Computed values

Within HSE06, Cr4GaNiSe8 [F-43m] is found to have a calculated Eg of 0.84 eV.